Relaxed structures from a DFT study of these cases:
- a 2-atom In cluster on bare RuO2(110)
- a single In adatom on bare RuO2(110)
- a 3-atom In cluster on bare RuO2(110)
- a 4-atom In cluster on bare RuO2(110)
- a 5-atom In cluster on bare RuO2(110)
- a 6-atom In cluster on bare RuO2(110)

They can include metastable forms and reference structures, such as a clean host or a free molecule. Learned potentials proposed many of the starting structures, and made any amorphous part.

A slab (InO72Ru36, net moment 3.3 μB), relaxed in PBEsol with the first 36 atoms held:
109
Lattice="11.253 0 0 -4.1649 10.4539 0 0 0 27.3" pbc="T T F"
O 0 0 2
O 8.684 1.742 2
O 6.114 3.484 2
O 3.544 5.227 2
O 0.975 6.969 2
O -1.595 8.711 2
O 2.367 0.725 3.229
Ru 4.342 0.871 3.229
Ru 9.968 0.871 3.229
O 6.316 1.017 3.229
O -0.202 2.467 3.229
Ru 1.772 2.613 3.229
Ru 7.399 2.613 3.229
O 3.747 2.759 3.229
O 8.481 4.21 3.229
Ru -0.797 4.356 3.229
Ru 4.829 4.356 3.229
O 1.177 4.502 3.229
O 5.912 5.952 3.229
Ru 2.259 6.098 3.229
Ru 7.886 6.098 3.229
O -1.393 6.244 3.229
O 3.342 7.694 3.229
Ru -0.31 7.84 3.229
Ru 5.316 7.84 3.229
O 7.291 7.986 3.229
O 0.772 9.437 3.229
Ru -2.88 9.582 3.229
Ru 2.747 9.582 3.229
O 4.721 9.728 3.229
O 0 0 4.457
O 8.684 1.742 4.457
O 6.114 3.484 4.457
O 3.544 5.227 4.457
O 0.975 6.969 4.457
O -1.595 8.711 4.457
O 4.342 0.871 5.109
O 1.774 2.613 5.108
O -0.798 4.357 5.108
O 7.886 6.098 5.109
O 5.317 7.839 5.108
O 2.745 9.583 5.108
Ru 5.625 0 6.315
Ru 3.058 1.742 6.315
Ru 0.487 3.483 6.312
Ru -2.083 5.228 6.315
Ru 6.602 6.968 6.315
Ru 4.032 8.712 6.312
O 1.969 0.137 6.374
O 6.714 1.605 6.375
Ru 8.682 1.743 6.396
O -0.601 1.879 6.373
O 4.147 3.348 6.377
Ru 6.114 3.484 6.404
O 8.082 3.622 6.374
O 1.576 5.09 6.373
Ru 3.544 5.227 6.398
O 5.513 5.363 6.377
O -0.994 6.833 6.377
Ru 0.975 6.969 6.398
O 2.943 7.106 6.373
O 7.69 8.574 6.374
Ru -1.595 8.712 6.405
O 0.372 8.848 6.377
O 5.12 10.317 6.373
Ru -4.163 10.453 6.396
O 4.342 0.871 7.533
O 1.772 2.613 7.528
O -0.798 4.355 7.528
O 7.886 6.098 7.533
O 5.317 7.841 7.528
O 2.747 9.583 7.528
O 8.666 1.754 8.318
O 6.107 3.489 8.338
O 3.544 5.227 8.323
O 0.975 6.969 8.323
O -1.588 8.707 8.338
O -4.147 10.442 8.318
Ru 4.342 0.871 9.399
Ru 1.773 2.613 9.39
Ru -0.797 4.356 9.391
Ru 7.886 6.098 9.399
Ru 5.316 7.84 9.391
Ru 2.746 9.582 9.391
Ru 9.969 0.871 9.546
O -0.194 2.48 9.514
O 4.713 9.716 9.515
O 2.378 0.75 9.55
O 6.306 0.991 9.55
Ru 7.404 2.609 9.615
O 3.729 2.733 9.554
O 8.501 4.228 9.55
Ru 4.82 4.362 9.615
O 1.158 4.474 9.556
O 5.929 5.978 9.554
Ru 2.26 6.098 9.628
O -1.41 6.218 9.555
O 3.361 7.722 9.556
Ru -0.301 7.834 9.615
O 7.271 7.967 9.551
O 0.79 9.462 9.554
Ru -2.885 9.586 9.615
O 6.115 3.484 10.671
O 3.538 5.231 10.719
O 0.981 6.965 10.719
O -1.596 8.712 10.671
O 11.233 0.014 10.81
O 8.704 1.728 10.809
In 9.963 0.862 12.553

A slab (InO72Ru36, net moment 3.3 μB), relaxed in PBEsol with the first 36 atoms held:
109
Lattice="11.253 0 0 -4.1649 10.4539 0 0 0 27.3" pbc="T T F"
O 0 0 2
O 8.684 1.742 2
O 6.114 3.484 2
O 3.544 5.227 2
O 0.975 6.969 2
O -1.595 8.711 2
O 2.367 0.725 3.229
Ru 4.342 0.871 3.229
Ru 9.968 0.871 3.229
O 6.316 1.017 3.229
O -0.202 2.467 3.229
Ru 1.772 2.613 3.229
Ru 7.399 2.613 3.229
O 3.747 2.759 3.229
O 8.481 4.21 3.229
Ru -0.797 4.356 3.229
Ru 4.829 4.356 3.229
O 1.177 4.502 3.229
O 5.912 5.952 3.229
Ru 2.259 6.098 3.229
Ru 7.886 6.098 3.229
O -1.393 6.244 3.229
O 3.342 7.694 3.229
Ru -0.31 7.84 3.229
Ru 5.316 7.84 3.229
O 7.291 7.986 3.229
O 0.772 9.437 3.229
Ru -2.88 9.582 3.229
Ru 2.747 9.582 3.229
O 4.721 9.728 3.229
O 0 0 4.457
O 8.684 1.742 4.457
O 6.114 3.484 4.457
O 3.544 5.227 4.457
O 0.975 6.969 4.457
O -1.595 8.711 4.457
O 4.341 0.871 5.109
O 1.773 2.612 5.108
O -0.799 4.356 5.108
O 7.886 6.097 5.109
O 5.317 7.839 5.108
O 2.745 9.583 5.108
Ru 5.626 0.001 6.315
Ru 3.057 1.74 6.315
Ru 0.488 3.485 6.313
Ru 9.17 5.226 6.315
Ru 6.602 6.969 6.315
Ru 4.03 8.71 6.313
Ru -0.001 -0.001 6.398
O 1.968 0.135 6.379
O 6.715 1.605 6.378
Ru 8.684 1.741 6.398
O -0.601 1.879 6.374
O 4.146 3.346 6.374
Ru 6.114 3.484 6.404
O 8.081 3.621 6.379
O 1.576 5.089 6.374
Ru 3.546 5.225 6.396
O 5.513 5.363 6.375
O -0.995 6.832 6.374
Ru 0.973 6.97 6.396
O 2.943 7.106 6.375
O 7.69 8.574 6.378
Ru -1.595 8.711 6.404
O 0.373 8.849 6.375
O 5.119 10.316 6.373
O 4.342 0.871 7.534
O 1.773 2.614 7.529
O -0.796 4.356 7.529
O 7.886 6.097 7.534
O 5.315 7.839 7.528
O 2.746 9.581 7.528
O 8.683 1.74 8.323
O 6.119 3.478 8.338
O 3.561 5.212 8.318
O 0.955 6.979 8.318
O -1.602 8.713 8.338
O 7.087 10.452 8.323
Ru 4.341 0.868 9.4
Ru 1.771 2.61 9.392
Ru -0.8 4.353 9.392
Ru 7.883 6.096 9.4
Ru 5.315 7.838 9.391
Ru 2.745 9.581 9.391
O 1.168 4.489 9.518
Ru 2.262 6.101 9.544
O 3.35 7.706 9.509
O 0.791 9.453 9.55
O 2.383 0.749 9.552
Ru 9.967 0.869 9.629
O 6.298 0.989 9.555
O -0.185 2.493 9.556
Ru 7.406 2.605 9.613
O 3.725 2.737 9.552
O 8.497 4.233 9.553
Ru 4.822 4.356 9.616
O 5.919 5.975 9.55
O -1.405 6.216 9.552
Ru -0.307 7.833 9.615
O 7.271 7.958 9.555
Ru -2.89 9.587 9.614
O 4.701 9.699 9.556
O 11.246 0.002 10.721
O 8.689 1.736 10.72
O 6.111 3.481 10.673
O -1.598 8.708 10.672
O 3.523 5.241 10.809
O 0.996 6.955 10.809
In 2.111 5.882 12.533

A slab (InO72Ru36, net moment 5.3 μB), relaxed in PBEsol with the first 36 atoms held:
109
Lattice="11.253 0 0 -4.1649 10.4539 0 0 0 27.3" pbc="T T F"
O 0 0 2
O 8.684 1.742 2
O 6.114 3.484 2
O 3.544 5.227 2
O 0.975 6.969 2
O -1.595 8.711 2
O 2.367 0.725 3.229
Ru 4.342 0.871 3.229
Ru 9.968 0.871 3.229
O 6.316 1.017 3.229
O -0.202 2.467 3.229
Ru 1.772 2.613 3.229
Ru 7.399 2.613 3.229
O 3.747 2.759 3.229
O 8.481 4.21 3.229
Ru -0.797 4.356 3.229
Ru 4.829 4.356 3.229
O 1.177 4.502 3.229
O 5.912 5.952 3.229
Ru 2.259 6.098 3.229
Ru 7.886 6.098 3.229
O -1.393 6.244 3.229
O 3.342 7.694 3.229
Ru -0.31 7.84 3.229
Ru 5.316 7.84 3.229
O 7.291 7.986 3.229
O 0.772 9.437 3.229
Ru -2.88 9.582 3.229
Ru 2.747 9.582 3.229
O 4.721 9.728 3.229
O 0 0 4.457
O 8.684 1.742 4.457
O 6.114 3.484 4.457
O 3.544 5.227 4.457
O 0.975 6.969 4.457
O -1.595 8.711 4.457
O 4.342 0.871 5.108
O 1.774 2.612 5.108
O -0.799 4.356 5.108
O 7.886 6.098 5.108
O 5.318 7.84 5.108
O 2.745 9.583 5.108
Ru 5.625 0 6.314
Ru 3.058 1.742 6.314
Ru 0.487 3.483 6.312
Ru -2.083 5.228 6.314
Ru 6.602 6.968 6.314
Ru 4.032 8.712 6.312
O 1.97 0.136 6.373
O 6.714 1.606 6.373
Ru 8.682 1.743 6.399
O -0.601 1.879 6.373
O 4.147 3.348 6.376
Ru 6.114 3.484 6.406
O 8.081 3.622 6.374
O 1.576 5.089 6.372
Ru 3.543 5.227 6.399
O 5.512 5.362 6.375
O -0.994 6.834 6.376
Ru 0.975 6.968 6.4
O 2.943 7.106 6.372
O 7.691 8.574 6.373
Ru -1.595 8.711 6.406
O 0.372 8.847 6.375
O 5.12 10.316 6.373
Ru -4.163 10.452 6.399
O 4.342 0.871 7.532
O 1.771 2.613 7.526
O -0.798 4.354 7.526
O 7.886 6.098 7.532
O 5.317 7.841 7.526
O 2.747 9.583 7.526
O 8.663 1.757 8.319
O 6.106 3.49 8.336
O 3.545 5.226 8.322
O 0.974 6.97 8.322
O -1.587 8.706 8.336
O -4.144 10.439 8.318
Ru 4.342 0.871 9.401
Ru 1.772 2.614 9.391
Ru -0.796 4.355 9.391
Ru 7.886 6.098 9.401
Ru 5.315 7.84 9.391
Ru 2.747 9.582 9.391
Ru 9.969 0.871 9.55
O -0.195 2.478 9.513
O 7.27 7.966 9.55
O 4.713 9.717 9.514
O 2.378 0.751 9.55
O 6.305 0.99 9.551
Ru 7.409 2.606 9.616
O 3.728 2.732 9.555
O 8.502 4.23 9.55
Ru 4.82 4.361 9.614
O 1.158 4.474 9.557
O 5.93 5.979 9.556
Ru 2.259 6.098 9.631
O -1.411 6.216 9.555
O 3.36 7.722 9.557
Ru -0.302 7.834 9.614
O 0.791 9.464 9.555
Ru -2.89 9.589 9.616
O 6.114 3.484 10.663
O 3.538 5.231 10.72
O 0.981 6.965 10.72
O -1.596 8.712 10.663
O 11.236 0.011 10.817
O 8.701 1.73 10.816
In 9.963 0.864 12.553

A slab (InO72Ru36, net moment 5.3 μB), relaxed in PBEsol with the first 36 atoms held:
109
Lattice="11.253 0 0 -4.1649 10.4539 0 0 0 27.3" pbc="T T F"
O 0 0 2
O 8.684 1.742 2
O 6.114 3.484 2
O 3.544 5.227 2
O 0.975 6.969 2
O -1.595 8.711 2
O 2.367 0.725 3.229
Ru 4.342 0.871 3.229
Ru 9.968 0.871 3.229
O 6.316 1.017 3.229
O -0.202 2.467 3.229
Ru 1.772 2.613 3.229
Ru 7.399 2.613 3.229
O 3.747 2.759 3.229
O 8.481 4.21 3.229
Ru -0.797 4.356 3.229
Ru 4.829 4.356 3.229
O 1.177 4.502 3.229
O 5.912 5.952 3.229
Ru 2.259 6.098 3.229
Ru 7.886 6.098 3.229
O -1.393 6.244 3.229
O 3.342 7.694 3.229
Ru -0.31 7.84 3.229
Ru 5.316 7.84 3.229
O 7.291 7.986 3.229
O 0.772 9.437 3.229
Ru -2.88 9.582 3.229
Ru 2.747 9.582 3.229
O 4.721 9.728 3.229
O 0 0 4.457
O 8.684 1.742 4.457
O 6.114 3.484 4.457
O 3.544 5.227 4.457
O 0.975 6.969 4.457
O -1.595 8.711 4.457
O 4.341 0.871 5.108
O 1.773 2.612 5.108
O -0.799 4.356 5.108
O 7.886 6.098 5.108
O 5.318 7.839 5.108
O 2.745 9.583 5.108
Ru 5.626 0.001 6.314
Ru 3.057 1.741 6.314
Ru 0.488 3.485 6.311
Ru 9.169 5.227 6.314
Ru 6.602 6.968 6.314
Ru 4.031 8.71 6.312
Ru -0.001 0 6.399
O 1.968 0.135 6.376
O 6.715 1.606 6.376
Ru 8.684 1.741 6.4
O -0.601 1.879 6.372
O 4.147 3.347 6.373
Ru 6.114 3.484 6.406
O 8.081 3.62 6.376
O 1.576 5.089 6.373
Ru 3.546 5.225 6.399
O 5.513 5.362 6.373
O -0.995 6.833 6.373
Ru 0.973 6.97 6.399
O 2.943 7.106 6.373
O 7.691 8.575 6.376
Ru -1.595 8.711 6.406
O 0.372 8.848 6.373
O 5.12 10.316 6.371
O 4.342 0.871 7.532
O 1.772 2.614 7.526
O -0.796 4.356 7.526
O 7.886 6.098 7.532
O 5.316 7.839 7.526
O 2.746 9.581 7.526
O 8.682 1.741 8.322
O 6.12 3.478 8.336
O 3.564 5.211 8.318
O 0.953 6.981 8.318
O -1.604 8.715 8.336
O 7.087 10.452 8.322
Ru 4.341 0.869 9.4
Ru 1.77 2.612 9.391
Ru -0.798 4.353 9.391
Ru 7.884 6.096 9.4
Ru 5.315 7.839 9.391
Ru 2.747 9.58 9.391
O 1.169 4.49 9.517
O 5.921 5.977 9.549
Ru 2.261 6.1 9.549
O 3.349 7.705 9.51
O 0.792 9.454 9.55
O 2.385 0.751 9.554
Ru 9.967 0.869 9.631
O 6.297 0.988 9.555
O -0.185 2.493 9.558
Ru 7.406 2.606 9.613
O 3.725 2.736 9.551
O 8.499 4.235 9.554
Ru 4.817 4.36 9.617
O -1.406 6.216 9.551
Ru -0.301 7.831 9.616
O 7.271 7.957 9.555
Ru -2.89 9.587 9.613
O 4.702 9.7 9.557
O 11.247 0.002 10.72
O 8.688 1.737 10.719
O 6.111 3.482 10.662
O -1.597 8.708 10.662
O 3.526 5.239 10.816
O 0.992 6.957 10.815
In 2.135 5.917 12.539

A slab (InO72Ru36, net moment 9.7 μB), relaxed in r2SCAN+rVV10 with the first 36 atoms held:
109
Lattice="11.253 0 0 -4.1649 10.4539 0 0 0 27.3" pbc="T T F"
O 0 0 2
O 8.684 1.742 2
O 6.114 3.484 2
O 3.544 5.227 2
O 0.975 6.969 2
O -1.595 8.711 2
O 2.367 0.725 3.229
Ru 4.342 0.871 3.229
Ru 9.968 0.871 3.229
O 6.316 1.017 3.229
O -0.202 2.467 3.229
Ru 1.772 2.613 3.229
Ru 7.399 2.613 3.229
O 3.747 2.759 3.229
O 8.481 4.21 3.229
Ru -0.797 4.356 3.229
Ru 4.829 4.356 3.229
O 1.177 4.502 3.229
O 5.912 5.952 3.229
Ru 2.259 6.098 3.229
Ru 7.886 6.098 3.229
O -1.393 6.244 3.229
O 3.342 7.694 3.229
Ru -0.31 7.84 3.229
Ru 5.316 7.84 3.229
O 7.291 7.986 3.229
O 0.772 9.437 3.229
Ru -2.88 9.582 3.229
Ru 2.747 9.582 3.229
O 4.721 9.728 3.229
O 0 0 4.457
O 8.684 1.742 4.457
O 6.114 3.484 4.457
O 3.544 5.227 4.457
O 0.975 6.969 4.457
O -1.595 8.711 4.457
O 4.342 0.871 5.101
O 1.774 2.614 5.101
O -0.797 4.357 5.101
O 7.886 6.098 5.101
O 5.316 7.838 5.101
O 2.745 9.581 5.101
Ru 3.059 1.744 6.327
Ru 0.486 3.483 6.327
Ru -2.081 5.229 6.327
Ru 6.6 6.967 6.327
Ru 4.032 8.713 6.327
Ru 1.46 10.452 6.327
O 1.976 0.147 6.373
O 6.708 1.595 6.372
Ru 8.68 1.745 6.414
O -0.596 1.887 6.386
O 4.142 3.338 6.385
Ru 6.117 3.482 6.417
O 8.089 3.632 6.373
O 1.57 5.081 6.384
Ru 3.545 5.226 6.421
O 5.52 5.37 6.384
O -1.001 6.826 6.385
Ru 0.973 6.97 6.421
O 2.949 7.114 6.385
O 7.683 8.563 6.373
Ru -1.598 8.713 6.417
O 0.377 8.857 6.384
O 5.115 10.309 6.386
Ru -4.161 10.451 6.413
O 4.342 0.871 7.57
O 1.773 2.612 7.564
O -0.799 4.356 7.564
O 7.886 6.098 7.57
O 5.318 7.84 7.564
O 2.746 9.584 7.564
O 8.652 1.763 8.338
O 3.55 5.223 8.349
O 0.969 6.972 8.349
O -4.133 10.432 8.338
O 6.128 3.475 8.355
O -1.609 8.721 8.355
Ru 4.342 0.871 9.424
Ru 1.778 2.615 9.416
Ru -0.798 4.361 9.416
Ru 7.886 6.098 9.424
Ru 5.317 7.835 9.416
Ru 2.741 9.581 9.416
O 2.381 0.746 9.635
Ru 9.969 0.871 9.551
O 6.303 0.996 9.635
O -0.196 2.476 9.573
O 3.737 2.742 9.612
O 8.496 4.23 9.635
O 1.163 4.481 9.611
O 5.924 5.968 9.612
O -1.405 6.228 9.612
O 3.356 7.715 9.611
O 7.276 7.965 9.635
O 0.782 9.454 9.612
O 4.715 9.719 9.573
Ru 7.39 2.619 9.687
Ru 4.832 4.353 9.663
Ru 2.26 6.098 9.654
Ru -0.313 7.842 9.663
Ru -2.871 9.576 9.687
O 6.121 3.479 10.802
O 3.549 5.223 10.77
O 0.97 6.972 10.77
O -1.602 8.716 10.801
O 11.251 0.002 10.851
O 8.686 1.74 10.851
In 9.965 0.866 12.552

A slab (InO72Ru36, net moment 6.7 μB), relaxed in RPBE with the first 36 atoms held:
109
Lattice="11.253 0 0 -4.1649 10.4539 0 0 0 27.3" pbc="T T F"
O 0 0 2
O 8.684 1.742 2
O 6.114 3.484 2
O 3.544 5.227 2
O 0.975 6.969 2
O -1.595 8.711 2
O 2.367 0.725 3.229
Ru 4.342 0.871 3.229
Ru 9.968 0.871 3.229
O 6.316 1.017 3.229
O -0.202 2.467 3.229
Ru 1.772 2.613 3.229
Ru 7.399 2.613 3.229
O 3.747 2.759 3.229
O 8.481 4.21 3.229
Ru -0.797 4.356 3.229
Ru 4.829 4.356 3.229
O 1.177 4.502 3.229
O 5.912 5.952 3.229
Ru 2.259 6.098 3.229
Ru 7.886 6.098 3.229
O -1.393 6.244 3.229
O 3.342 7.694 3.229
Ru -0.31 7.84 3.229
Ru 5.316 7.84 3.229
O 7.291 7.986 3.229
O 0.772 9.437 3.229
Ru -2.88 9.582 3.229
Ru 2.747 9.582 3.229
O 4.721 9.728 3.229
O 0 0 4.457
O 8.684 1.742 4.457
O 6.114 3.484 4.457
O 3.544 5.227 4.457
O 0.975 6.969 4.457
O -1.595 8.711 4.457
O 4.342 0.871 5.146
O 1.775 2.613 5.144
O -0.798 4.358 5.144
O 7.886 6.098 5.146
O 5.317 7.838 5.144
O 2.744 9.582 5.144
O 1.972 0.14 6.444
O 6.713 1.602 6.445
Ru 3.06 1.743 6.39
O -0.598 1.883 6.44
Ru 0.487 3.483 6.385
O 8.085 3.625 6.445
O 1.573 5.085 6.442
Ru -2.082 5.229 6.39
Ru 6.601 6.966 6.389
O 2.946 7.111 6.442
O 7.688 8.57 6.444
Ru 4.032 8.712 6.385
O 5.117 10.312 6.439
Ru 1.46 10.453 6.39
Ru 8.682 1.743 6.472
O 4.147 3.346 6.453
Ru 6.116 3.483 6.49
Ru 3.543 5.228 6.479
O 5.515 5.363 6.453
O -0.996 6.833 6.453
Ru 0.976 6.968 6.479
Ru -1.597 8.713 6.49
O 0.372 8.85 6.454
Ru -4.163 10.452 6.471
O 1.773 2.615 7.647
O -0.796 4.356 7.647
O 5.315 7.839 7.647
O 2.747 9.581 7.647
O 4.342 0.871 7.655
O 7.886 6.098 7.656
O 8.671 1.751 8.431
O 3.542 5.228 8.445
O 0.976 6.968 8.445
O -4.151 10.444 8.428
O 6.118 3.481 8.466
O -1.6 8.715 8.466
Ru 1.772 2.616 9.54
Ru -0.795 4.356 9.54
Ru 5.314 7.839 9.54
Ru 2.747 9.58 9.54
Ru 4.342 0.871 9.554
Ru 7.886 6.098 9.555
O 2.373 0.754 9.732
Ru 9.97 0.87 9.733
O 6.31 0.988 9.732
O -0.197 2.475 9.688
O 3.732 2.738 9.723
O 8.506 4.226 9.732
O 1.159 4.476 9.747
O 5.926 5.973 9.723
O -1.407 6.222 9.723
O 3.359 7.72 9.747
O 7.266 7.97 9.733
O 0.787 9.458 9.723
O 4.716 9.72 9.688
Ru 7.431 2.592 9.805
Ru 4.823 4.359 9.78
Ru 2.259 6.098 9.832
Ru -0.305 7.837 9.78
Ru -2.913 9.605 9.805
O 6.126 3.476 10.865
O 3.536 5.232 10.949
O 0.982 6.964 10.949
O -1.608 8.72 10.865
O 11.216 0.025 11.076
O 8.722 1.716 11.071
In 9.965 0.87 12.915

A slab (In2O72Ru36, net moment 3 μB), relaxed in PBEsol with the first 36 atoms held:
110
Lattice="11.253 0 0 -4.1649 10.4539 0 0 0 27.3" pbc="T T F"
O 0 0 2
O 8.684 1.742 2
O 6.114 3.484 2
O 3.544 5.227 2
O 0.975 6.969 2
O -1.595 8.711 2
O 2.367 0.725 3.229
Ru 4.342 0.871 3.229
Ru 9.968 0.871 3.229
O 6.316 1.017 3.229
O -0.202 2.467 3.229
Ru 1.772 2.613 3.229
Ru 7.399 2.613 3.229
O 3.747 2.759 3.229
O 8.481 4.21 3.229
Ru -0.797 4.356 3.229
Ru 4.829 4.356 3.229
O 1.177 4.502 3.229
O 5.912 5.952 3.229
Ru 2.259 6.098 3.229
Ru 7.886 6.098 3.229
O -1.393 6.244 3.229
O 3.342 7.694 3.229
Ru -0.31 7.84 3.229
Ru 5.316 7.84 3.229
O 7.291 7.986 3.229
O 0.772 9.437 3.229
Ru -2.88 9.582 3.229
Ru 2.747 9.582 3.229
O 4.721 9.728 3.229
O 0 0 4.457
O 8.684 1.742 4.457
O 6.114 3.484 4.457
O 3.544 5.227 4.457
O 0.975 6.969 4.457
O -1.595 8.711 4.457
O 4.342 0.874 5.108
O 1.77 2.612 5.109
O -0.795 4.357 5.109
O 7.887 6.095 5.108
O 5.318 7.84 5.107
O 2.746 9.582 5.107
Ru 5.625 0 6.312
Ru 3.053 1.743 6.316
Ru 0.488 3.485 6.323
Ru -2.078 5.226 6.316
Ru 6.603 6.969 6.312
Ru 4.032 8.711 6.312
Ru 0.001 0.001 6.394
O 1.968 0.136 6.372
O 6.715 1.605 6.373
Ru 8.683 1.741 6.404
O -0.603 1.88 6.375
O 4.142 3.349 6.378
Ru 6.114 3.485 6.398
O 8.086 3.619 6.378
O 1.578 5.089 6.375
Ru 3.545 5.228 6.404
O 5.513 5.364 6.373
O -0.993 6.832 6.372
Ru 0.974 6.968 6.394
O 2.942 7.107 6.373
O 7.69 8.574 6.374
Ru -1.595 8.711 6.404
O 0.373 8.849 6.374
O 5.121 10.316 6.373
O 4.339 0.866 7.526
O 1.76 2.601 7.529
O -0.785 4.367 7.529
O 7.889 6.103 7.527
O 5.312 7.837 7.526
O 2.751 9.586 7.526
O 0.001 0.004 8.314
O 8.665 1.745 8.335
O 6.114 3.485 8.319
O 3.564 5.224 8.335
O 0.974 6.966 8.314
O -1.595 8.711 8.342
Ru 4.355 0.86 9.393
Ru 1.803 2.626 9.436
Ru -0.829 4.345 9.435
Ru 7.873 6.109 9.394
Ru 5.31 7.838 9.394
Ru 2.753 9.586 9.394
O 2.393 0.735 9.545
O -1.418 6.234 9.546
O 3.35 7.724 9.532
O 7.263 7.976 9.544
O 0.801 9.447 9.545
O 4.714 9.7 9.533
Ru 9.963 0.851 9.583
O 6.303 0.993 9.555
O -0.197 2.48 9.553
Ru 7.386 2.626 9.617
O 3.75 2.723 9.558
O 8.478 4.247 9.559
Ru 4.842 4.344 9.617
O 1.171 4.492 9.553
O 5.925 5.978 9.555
Ru 2.266 6.121 9.582
Ru -0.299 7.839 9.598
Ru -2.89 9.583 9.597
O 8.691 1.749 10.66
O 3.536 5.22 10.661
O -1.595 8.711 10.655
O 6.114 3.484 10.751
O 0.006 0.011 10.897
O 0.97 6.959 10.897
In 0.836 1.688 11.909
In 0.176 5.26 11.908

A slab (In2O72Ru36, net moment 3.8 μB), relaxed in PBEsol with the first 36 atoms held:
110
Lattice="11.253 0 0 -4.1649 10.4539 0 0 0 27.3" pbc="T T F"
O 0 0 2
O 8.684 1.742 2
O 6.114 3.484 2
O 3.544 5.227 2
O 0.975 6.969 2
O -1.595 8.711 2
O 2.367 0.725 3.229
Ru 4.342 0.871 3.229
Ru 9.968 0.871 3.229
O 6.316 1.017 3.229
O -0.202 2.467 3.229
Ru 1.772 2.613 3.229
Ru 7.399 2.613 3.229
O 3.747 2.759 3.229
O 8.481 4.21 3.229
Ru -0.797 4.356 3.229
Ru 4.829 4.356 3.229
O 1.177 4.502 3.229
O 5.912 5.952 3.229
Ru 2.259 6.098 3.229
Ru 7.886 6.098 3.229
O -1.393 6.244 3.229
O 3.342 7.694 3.229
Ru -0.31 7.84 3.229
Ru 5.316 7.84 3.229
O 7.291 7.986 3.229
O 0.772 9.437 3.229
Ru -2.88 9.582 3.229
Ru 2.747 9.582 3.229
O 4.721 9.728 3.229
O 0 0 4.457
O 8.684 1.742 4.457
O 6.114 3.484 4.457
O 3.544 5.227 4.457
O 0.975 6.969 4.457
O -1.595 8.711 4.457
O 4.347 0.869 5.11
O 1.775 2.612 5.107
O -0.801 4.359 5.11
O 7.889 6.097 5.11
O 5.317 7.84 5.108
O 2.743 9.585 5.111
Ru 5.627 0 6.324
Ru 3.062 1.74 6.312
Ru 0.487 3.485 6.312
Ru -2.083 5.229 6.32
Ru 6.604 6.968 6.314
Ru 4.03 8.713 6.316
O 1.977 0.136 6.365
O 6.718 1.607 6.389
Ru 8.687 1.742 6.407
O -0.598 1.879 6.372
O 4.15 3.342 6.366
Ru 6.114 3.485 6.413
O 8.082 3.621 6.385
O 1.577 5.088 6.373
Ru 3.553 5.223 6.381
O 5.519 5.363 6.367
O -0.993 6.834 6.386
Ru 0.977 6.967 6.408
O 2.945 7.107 6.373
O 7.694 8.569 6.368
Ru -1.594 8.712 6.413
O 0.374 8.846 6.388
O 5.12 10.316 6.373
Ru -4.157 10.448 6.38
O 4.339 0.873 7.541
O 1.774 2.613 7.524
O -0.796 4.355 7.53
O 7.884 6.1 7.54
O 5.317 7.84 7.524
O 2.749 9.582 7.536
O 8.668 1.76 8.338
O 3.572 5.213 8.285
O 0.956 6.982 8.34
O -4.139 10.436 8.283
O 6.106 3.492 8.352
O -1.603 8.721 8.352
Ru 4.322 0.886 9.414
Ru 1.77 2.618 9.387
Ru -0.799 4.361 9.399
Ru 7.885 6.101 9.413
Ru 5.321 7.839 9.39
Ru 2.735 9.592 9.413
Ru 10.02 0.868 9.539
O -0.187 2.493 9.512
O 1.162 4.484 9.51
Ru 2.286 6.056 9.544
O 3.351 7.706 9.532
O 4.717 9.72 9.526
O 2.359 0.758 9.579
O 6.284 0.996 9.56
Ru 7.387 2.613 9.608
O 3.716 2.757 9.575
O 8.498 4.234 9.565
Ru 4.783 4.398 9.644
O 5.921 5.984 9.566
O -1.408 6.223 9.562
Ru -0.314 7.853 9.608
O 7.265 7.967 9.565
O 0.78 9.476 9.562
Ru -2.936 9.612 9.645
O 6.094 3.504 10.65
O -1.623 8.723 10.65
O 8.711 1.695 10.763
O 1.025 6.961 10.765
O 3.529 5.272 10.908
O 7.037 10.45 10.908
In 5.13 10.416 12.222
In 2.811 7.023 12.268
